Computed values

According to HSE06 hybrid DFT, orthorhombic GeTaTe₄ [No. 36] has a calculated Eg^SOC of 0.00 eV.